Computed values

Formula, Space group, Functional, Remark, Total magnetic moment per atom [μB per atom]
CsRh3O6, Cmcm, r2SCAN, the magnetic order is undecided, 0.06
Sr2RuO4 (distrontium ruthenate), Pbam, r2SCAN, -, 0.00
AlFe6Ge, P-6m2, r2SCAN, -, 1.88
S2O5, P1, HSEsol, -, 0.00
Sb4Te2Se, R-3m, r2SCAN+rVV10, -, 0.00
spinel CdY2Se4, -, r2SCAN+rVV10, -, 0.00
Rb4Sc14Se14S7, R3, r2SCAN, -, 0.00
Li2O2 (lithium peroxide), P-62m, r2SCAN, -, 0.00